{"compound": "Ba3NbFe2S9", "space_group": "P-3m1", "method": "DFT (r2SCAN)", "net magnetic moment μ [Bohr magnetons per atom]": 0.58}
{"compound": "ε-indium monoselenide", "system": "+1.2% uniaxial deformation along [11-20]", "method": "rev-vdW-DF2", "energy relative to the unstrained structure [meV/atom]": 0.660, "axial stress under uniaxial loading (tensile positive) [GPa]": 0.599}